Calculations on an O atom (bonded to 2 In and 2 Zn; 3.67 Å from the defect) at interstitial H (charge -1; as a hydroxyl; nearest metals Zn at 2.3 Å, Zn at 2.4 Å, Zn at 2.5 Å, In at 2.9 Å and Zn at 2.9 Å) in amorphous In-Ga-Zn-O (In:Ga:Zn = 5:1:6) with DFT-r2SCAN (remark: not checked against measurements; a learned potential made the glass; it may ionize in a larger cell; metals trap two of the electrons, and in HSE06 such forms are almost never as stable as charge +1; includes a lasting rearrangement of the glass; without the cell's charged background, about 0.2 eV higher per unit of positive charge; with the core hole its sign may differ) yield an initial-state O 1s binding-energy shift (relative to its element's mean in the defect-free film) of -0.01 eV and an initial-state O 1s binding-energy shift (relative to the same atom without the defect) of -0.17 eV.
Calculations on an O atom (neighbours Zn at 1.96 Å (which has 4 O), In at 2.28 Å (5 O), In at 2.30 Å (6 O), In at 2.31 Å (3 O); 3.04 Å from the defect) at an O vacancy with one H 3.0 Å away (charge -1; as H on metal; the missing O was bonded to 2 In and 1 Zn; the metals nearest to the vacant site are In at 1.4 Å, In at 2.4 Å, Zn at 2.6 Å, Ga at 3.1 Å and In at 3.7 Å) in low-density amorphous InGaZnO4 (4.75 g/cm³) with DFT-r2SCAN (remark: not checked against measurements; a learned potential made the glass; metals trap two of the electrons, and in HSE06 such forms are almost never as stable as charge +1; without the cell's charged background, about 0.2 eV higher per unit of positive charge; with the core hole its sign may differ) yield an initial-state O 1s binding-energy shift (relative to its element's mean in the defect-free film) of -0.23 eV and an initial-state O 1s binding-energy shift (relative to the same atom without the defect) of -0.54 eV.
Calculations on an O atom (bonded to 2 Ga and 1 Zn; 3.65 Å from the defect) at an O vacancy (charge 0; the missing O was bonded to 3 Ga; nearest metals Ga at 1.2 Å, Ga at 1.7 Å, Ga at 2.6 Å, Ga at 3.1 Å and Ga at 3.1 Å) in amorphous Ga-Zn oxide (Ga:Zn = 5:1) with DFT-r2SCAN (remark: not checked against measurements; a learned potential made the glass; includes a lasting rearrangement of the glass; with the core hole its sign may differ) yield an initial-state O 1s binding-energy shift (relative to its element's mean in the defect-free film) of -0.33 eV and an initial-state O 1s binding-energy shift (relative to the same atom without the defect) of -0.16 eV.
Calculations on an O atom (bonded to 4 In; 3.70 Å from the defect) at an O vacancy (charge +2; the missing O was bonded to 3 In and 1 Ga; nearest metals In at 2.4 Å, In at 2.4 Å, Ga at 2.5 Å, In at 2.6 Å and Ga at 3.1 Å) in In-Ga-O in the amorphous phase (In:Ga at. ratio 1:1) with DFT-r2SCAN (remark: not checked against measurements; a learned potential made the glass; includes a lasting rearrangement of the glass; without the cell's charged background, about 0.2 eV higher per unit of positive charge; with the core hole its sign may differ) yield an initial-state O 1s binding-energy shift (relative to its element's mean in the defect-free film) of 0.16 eV and an initial-state O 1s binding-energy shift (relative to the same atom without the defect) of 0.03 eV.
With DFT-r2SCAN, we obtain for an O atom (bonded to 3 In and 1 Zn; 2.93 Å from the defect) at an O vacancy (charge 0; the missing O was bonded to 4 In; nearest metals In at 1.4 Å, In at 2.1 Å, In at 2.2 Å, In at 2.5 Å and In at 3.8 Å) in amorphous In-Ga-Zn oxide (In:Ga:Zn = 10:1:1) (remark: not checked against measurements; a learned potential made the glass; it may ionize in a larger cell; with the core hole its sign may differ) an initial-state O 1s binding-energy shift (relative to its element's mean in the defect-free film) of 0.70 eV and an initial-state O 1s binding-energy shift (relative to the same atom without the defect) of 0.26 eV.
With DFT-r2SCAN, we obtain for an O atom (bonded to 1 In and 2 Ga; 3.23 Å from the defect) at interstitial H (charge -1; as H on metal; nearest metals Ga at 1.7 Å, In at 1.9 Å, In at 2.4 Å, Ga at 2.9 Å and Ga at 3.4 Å) in In-Ga-O in the amorphous phase (In:Ga at. ratio 1:2) (remark: not checked against measurements; a learned potential made the glass; usually not the lowest form at this charge; without the cell's charged background, about 0.2 eV higher per unit of positive charge; with the core hole its sign may differ) an initial-state O 1s binding-energy shift (relative to its element's mean in the defect-free film) of -0.03 eV and an initial-state O 1s binding-energy shift (relative to the same atom without the defect) of -0.04 eV.
Calculations on an O atom (bonded to 4 Zn; 3.56 Å from the defect) at an O vacancy (charge 0; the missing O was bonded to 1 In and 3 Zn; nearest metals Zn at 1.5 Å, Zn at 2.0 Å, Zn at 2.4 Å, In at 2.5 Å and Zn at 3.1 Å) in In-Zn-O in the amorphous phase (In:Zn at. ratio 1:5) with DFT-r2SCAN (remark: not checked against measurements; a learned potential made the glass; with the core hole its sign may differ) yield an initial-state O 1s binding-energy shift (relative to its element's mean in the defect-free film) of 0.10 eV and an initial-state O 1s binding-energy shift (relative to the same atom without the defect) of 0.07 eV.
With DFT-r2SCAN, we obtain for an O atom (bonded to 2 Ga; 3.01 Å from the defect) at interstitial H (charge -1; as H on metal; nearest metals Ga at 1.6 Å, Ga at 2.7 Å, Zn at 3.0 Å, Zn at 3.0 Å and Ga at 3.1 Å) in Ga-Zn-O in the amorphous phase (Ga:Zn at. ratio 2:1) (remark: not checked against measurements; a learned potential made the glass; usually not the lowest form at this charge; without the cell's charged background, about 0.2 eV higher per unit of positive charge; with the core hole its sign may differ) an initial-state O 1s binding-energy shift (relative to its element's mean in the defect-free film) of -0.36 eV and an initial-state O 1s binding-energy shift (relative to the same atom without the defect) of -0.06 eV.
With DFT-r2SCAN, we obtain for an O atom (bonded to 1 In, 1 Ga and 1 Zn; to 1 In, 1 Ga and 2 Zn without the defect; 3.60 Å from the defect) at an O vacancy (charge +2; the missing O was bonded to 1 Ga and 3 Zn; nearest metals Zn at 1.7 Å, Zn at 2.4 Å, Ga at 2.4 Å, Zn at 3.0 Å and Ga at 3.3 Å) in amorphous In-Ga-Zn-O (In:Ga:Zn = 1:1:2) (remark: not checked against measurements; a learned potential made the glass; includes a lasting rearrangement of the glass; without the cell's charged background, about 0.2 eV higher per unit of positive charge; with the core hole its sign may differ) an initial-state O 1s binding-energy shift (relative to its element's mean in the defect-free film) of -0.06 eV and an initial-state O 1s binding-energy shift (relative to the same atom without the defect) of -0.53 eV.
With DFT-r2SCAN, we obtain for an O atom (bonded to 1 Ga and 2 Zn; 2.96 Å from the defect) at an O vacancy (charge 0; the missing O was bonded to 2 In and 1 Ga; nearest metals Ga at 1.5 Å, In at 1.7 Å, In at 2.5 Å, Ga at 2.8 Å and Zn at 3.1 Å) in amorphous In-Ga-Zn oxide (In:Ga:Zn = 2:3:1) (remark: not checked against measurements; a learned potential made the glass; with the core hole its sign may differ) an initial-state O 1s binding-energy shift (relative to its element's mean in the defect-free film) of -0.21 eV and an initial-state O 1s binding-energy shift (relative to the same atom without the defect) of -0.15 eV.
Calculations on an O atom (bonded to 1 In and 2 Ga; 3.39 Å from the defect) at an O vacancy holding one H (charge -1; as H on metal; the missing O was bonded to 1 In, 2 Ga and 1 Zn; nearest metals Ga at 1.7 Å, Zn at 2.1 Å, In at 2.3 Å, Ga at 2.6 Å and Ga at 3.4 Å) in amorphous In-Ga-Zn-O (In:Ga:Zn = 1:4:1) with DFT-r2SCAN (remark: not checked against measurements; a learned potential made the glass; metals trap two of the electrons, and in HSE06 such forms are almost never as stable as charge +1; includes a lasting rearrangement of the glass; without the cell's charged background, about 0.2 eV higher per unit of positive charge; with the core hole its sign may differ) yield an initial-state O 1s binding-energy shift (relative to its element's mean in the defect-free film) of -0.26 eV and an initial-state O 1s binding-energy shift (relative to the same atom without the defect) of -0.29 eV.
Calculations on an O atom (bonded to 2 In and 1 Ga; 3.11 Å from the defect) at an O vacancy holding one H (charge -1; as H on metal; the missing O was bonded to 2 In and 2 Zn; nearest metals Zn at 1.8 Å, Zn at 1.9 Å, In at 2.1 Å, In at 2.6 Å and Zn at 3.7 Å) in amorphous In-Ga-Zn-O (In:Ga:Zn = 3:1:1) with DFT-r2SCAN (remark: not checked against measurements; a learned potential made the glass; it may ionize in a larger cell; metals trap two of the electrons, and in HSE06 such forms are almost never as stable as charge +1; without the cell's charged background, about 0.2 eV higher per unit of positive charge; with the core hole its sign may differ) yield an initial-state O 1s binding-energy shift (relative to its element's mean in the defect-free film) of 0.30 eV and an initial-state O 1s binding-energy shift (relative to the same atom without the defect) of 0.08 eV.
Calculations on an O atom (bonded to 3 In and 1 Ga; 3.64 Å from the defect) at interstitial H (charge -1; as H on metal; nearest metals Ga at 1.7 Å, In at 2.2 Å, In at 2.8 Å, Ga at 2.9 Å and Ga at 3.1 Å) in In-Ga-O in the amorphous phase (In:Ga at. ratio 2:1) with DFT-r2SCAN (remark: not checked against measurements; a learned potential made the glass; the structure isn't a minimum in HSE06; usually not the lowest form at this charge; without the cell's charged background, about 0.2 eV higher per unit of positive charge; with the core hole its sign may differ) yield an initial-state O 1s binding-energy shift (relative to its element's mean in the defect-free film) of 0.14 eV and an initial-state O 1s binding-energy shift (relative to the same atom without the defect) of 0.07 eV.
With DFT-r2SCAN, we obtain for an O atom (bonded to 3 In; to 3 In and 1 Zn without the defect; 2.93 Å from the defect) at an O vacancy with one H 3.7 Å away (charge +1; as H on metal; the missing O was bonded to 3 In and 2 Zn; the metals nearest to the vacant site are Zn at 2.2 Å, In at 2.2 Å, In at 2.3 Å, In at 2.5 Å and Zn at 2.5 Å) in amorphous In-Ga-Zn-O (In:Ga:Zn = 2:1:3) (remark: not checked against measurements; a learned potential made the glass; without the cell's charged background, about 0.2 eV higher per unit of positive charge; with the core hole its sign may differ) an initial-state O 1s binding-energy shift (relative to its element's mean in the defect-free film) of -0.57 eV and an initial-state O 1s binding-energy shift (relative to the same atom without the defect) of -0.08 eV.
With DFT-r2SCAN, we obtain for an O atom (bonded to 5 Zn; to 4 Zn without the defect; 3.17 Å from the defect) at interstitial H (charge -1; as H on metal; nearest metals Zn at 1.6 Å, Zn at 2.4 Å, Zn at 2.4 Å, Zn at 2.7 Å and Zn at 3.2 Å) in In-Zn-O in the amorphous phase (In:Zn at. ratio 1:3) (remark: not checked against measurements; a learned potential made the glass; usually not the lowest form at this charge; includes a lasting rearrangement of the glass; without the cell's charged background, about 0.2 eV higher per unit of positive charge; with the core hole its sign may differ) an initial-state O 1s binding-energy shift (relative to its element's mean in the defect-free film) of 0.17 eV and an initial-state O 1s binding-energy shift (relative to the same atom without the defect) of 0.09 eV.
With DFT-r2SCAN, we obtain for an O atom (bonded to 3 Ga; 3.64 Å from the defect) at interstitial H (charge -1; as a hydroxyl; nearest metals Zn at 2.5 Å, Ga at 2.5 Å, Zn at 2.5 Å, Ga at 2.6 Å and Ga at 3.0 Å) in Ga-Zn-O in the amorphous phase (Ga:Zn at. ratio 1:1) (remark: not checked against measurements; a learned potential made the glass; metals trap two of the electrons; includes a lasting rearrangement of the glass; without the cell's charged background, about 0.2 eV higher per unit of positive charge; with the core hole its sign may differ) an initial-state O 1s binding-energy shift (relative to its element's mean in the defect-free film) of 0.20 eV and an initial-state O 1s binding-energy shift (relative to the same atom without the defect) of 0.05 eV.
Calculations on an O atom (bonded to 1 Ga and 3 Zn; 3.09 Å from the defect) (the higher in shift of 2 such) at an O vacancy (charge 0; the missing O was bonded to 1 Ga and 3 Zn; nearest metals Zn at 1.4 Å, Ga at 1.6 Å, Zn at 2.4 Å, Zn at 2.6 Å and Zn at 3.3 Å) in amorphous In-Ga-Zn oxide (In:Ga:Zn = 1:3:6) with DFT-r2SCAN (remark: not checked against measurements; a learned potential made the glass; includes a lasting rearrangement of the glass; with the core hole its sign may differ) yield an initial-state O 1s binding-energy shift (relative to its element's mean in the defect-free film) of -0.18 eV and an initial-state O 1s binding-energy shift (relative to the same atom without the defect) of -0.17 eV.
Calculations on an O atom (bonded to 1 Ga and 3 Zn; 3.31 Å from the defect) at an O vacancy (charge +2; the missing O was bonded to 1 Ga and 3 Zn; nearest metals Zn at 2.2 Å, Zn at 2.4 Å, Zn at 2.8 Å, Ga at 2.9 Å and Ga at 3.1 Å) in Ga-Zn-O in the amorphous phase (Ga:Zn at. ratio 1:5) with DFT-r2SCAN (remark: not checked against measurements; a learned potential made the glass; includes a lasting rearrangement of the glass; without the cell's charged background, about 0.2 eV higher per unit of positive charge; with the core hole its sign may differ) yield an initial-state O 1s binding-energy shift (relative to its element's mean in the defect-free film) of 0.45 eV and an initial-state O 1s binding-energy shift (relative to the same atom without the defect) of 0.08 eV.
Calculations on an O atom (bonded to 2 In and 1 Zn; 2.13 Å from the defect) at interstitial H (charge -1; as a hydroxyl; nearest metals In at 2.7 Å, In at 2.7 Å, In at 2.9 Å, In at 3.3 Å and In at 3.3 Å) in amorphous In-Zn oxide (In:Zn = 5:1) with DFT-r2SCAN (remark: not checked against measurements; a learned potential made the glass; metals trap two of the electrons, and in HSE06 such forms are almost never as stable as charge +1; includes a lasting rearrangement of the glass; without the cell's charged background, about 0.2 eV higher per unit of positive charge; with the core hole its sign may differ) yield an initial-state O 1s binding-energy shift (relative to its element's mean in the defect-free film) of -0.78 eV and an initial-state O 1s binding-energy shift (relative to the same atom without the defect) of -0.10 eV.
Calculations on an O atom (bonded to 3 In and 1 Zn; 2.90 Å from the defect) at interstitial H (charge +1; as a hydroxyl; nearest metals Ga at 2.5 Å, In at 2.6 Å, In at 2.7 Å, In at 2.8 Å and In at 2.8 Å) in amorphous In-Ga-Zn oxide (In:Ga:Zn = 3:2:1) with DFT-r2SCAN (remark: not checked against measurements; a learned potential made the glass; without the cell's charged background, about 0.2 eV higher per unit of positive charge; with the core hole its sign may differ) yield an initial-state O 1s binding-energy shift (relative to its element's mean in the defect-free film) of -0.02 eV and an initial-state O 1s binding-energy shift (relative to the same atom without the defect) of 0.14 eV.
With DFT-r2SCAN, we obtain for an O atom (bonded to 1 In and 2 Zn; to 2 In and 2 Zn without the defect; 2.64 Å from the defect) at an O vacancy holding one H (charge +1; as H on metal; the missing O was bonded to 3 In and 1 Zn; nearest metals In at 2.1 Å, Zn at 2.4 Å, In at 2.6 Å, In at 2.7 Å and In at 3.0 Å) in In-Zn-O in the amorphous phase (In:Zn at. ratio 2:1) (remark: not checked against measurements; a learned potential made the glass; includes a lasting rearrangement of the glass; without the cell's charged background, about 0.2 eV higher per unit of positive charge; with the core hole its sign may differ) an initial-state O 1s binding-energy shift (relative to its element's mean in the defect-free film) of 0.20 eV and an initial-state O 1s binding-energy shift (relative to the same atom without the defect) of 0.13 eV.
With DFT-r2SCAN, we obtain for an O atom (bonded to 1 In and 2 Zn; to 2 In and 2 Zn without the defect; 3.13 Å from the defect) at an O vacancy holding one H (charge -1; as H on metal; the missing O was bonded to 1 In and 2 Zn; nearest metals Zn at 1.8 Å, In at 2.4 Å, Zn at 2.4 Å, In at 3.4 Å and Zn at 3.7 Å) in In-Zn-O in the amorphous phase (In:Zn at. ratio 1:1) (remark: not checked against measurements; a learned potential made the glass; it may ionize in a larger cell; metals trap two of the electrons, and in HSE06 such forms are almost never as stable as charge +1; without the cell's charged background, about 0.2 eV higher per unit of positive charge; with the core hole its sign may differ) an initial-state O 1s binding-energy shift (relative to its element's mean in the defect-free film) of 0.01 eV and an initial-state O 1s binding-energy shift (relative to the same atom without the defect) of -0.05 eV.
With DFT-r2SCAN, we obtain for an O atom (bonded to 1 In and 3 Zn; 3.14 Å from the defect) at an O vacancy holding one H (charge +1; as H on metal; the missing O was bonded to 4 Zn; nearest metals Zn at 1.9 Å, Zn at 1.9 Å, Zn at 2.4 Å, Zn at 3.1 Å and Zn at 3.2 Å) in In-Zn-O in the amorphous phase (In:Zn at. ratio 1:2) (remark: not checked against measurements; a learned potential made the glass; without the cell's charged background, about 0.2 eV higher per unit of positive charge; with the core hole its sign may differ) an initial-state O 1s binding-energy shift (relative to its element's mean in the defect-free film) of 0.23 eV and an initial-state O 1s binding-energy shift (relative to the same atom without the defect) of -0.11 eV.
Calculations on an O atom (neighbours Zn at 1.84 Å (which has 4 O), Ga at 1.96 Å (4 O), In at 2.11 Å (5 O), Zn at 2.16 Å (5 O); 2.35 Å from the defect) at interstitial H (charge -1; as H on metal; nearest metals Ga at 1.8 Å, In at 2.1 Å, Ga at 2.5 Å, Zn at 2.6 Å and Ga at 2.6 Å) in amorphous In-Ga-Zn-O (In:Ga:Zn = 1:3:2) with DFT-r2SCAN (remark: not checked against measurements; a learned potential made the glass; usually not the lowest form at this charge; without the cell's charged background, about 0.2 eV higher per unit of positive charge; with the core hole its sign may differ) yield an initial-state O 1s binding-energy shift (relative to its element's mean in the defect-free film) of -0.53 eV and an initial-state O 1s binding-energy shift (relative to the same atom without the defect) of -0.65 eV.
Calculations on an O atom (bonded to 3 In; 2.75 Å from the defect) at an O vacancy with one H 3.3 Å away (charge -1; as H on metal; the missing O was bonded to 3 In; the metals nearest to the vacant site are In at 1.4 Å, In at 1.9 Å, In at 2.3 Å, In at 3.1 Å and In at 3.8 Å) in amorphous In2O3 with DFT-r2SCAN (remark: not checked against measurements; a learned potential made the glass; metals trap two of the electrons, and in HSE06 such forms are almost never as stable as charge +1; without the cell's charged background, about 0.2 eV higher per unit of positive charge; with the core hole its sign may differ) yield an initial-state O 1s binding-energy shift (relative to its element's mean in the defect-free film) of -0.09 eV and an initial-state O 1s binding-energy shift (relative to the same atom without the defect) of 0.00 eV.
With DFT-r2SCAN, we obtain for an O atom (bonded to 1 In and 2 Ga; 3.41 Å from the defect) at interstitial H (charge -1; as a hydroxyl; nearest metals Ga at 2.4 Å, In at 2.5 Å, Ga at 2.7 Å, Zn at 2.7 Å and In at 2.7 Å) in amorphous In-Ga-Zn oxide (In:Ga:Zn = 2:1:1) (remark: not checked against measurements; a learned potential made the glass; metals trap two of the electrons, and in HSE06 such forms are almost never as stable as charge +1; includes a lasting rearrangement of the glass; without the cell's charged background, about 0.2 eV higher per unit of positive charge; with the core hole its sign may differ) an initial-state O 1s binding-energy shift (relative to its element's mean in the defect-free film) of -0.14 eV and an initial-state O 1s binding-energy shift (relative to the same atom without the defect) of -0.10 eV.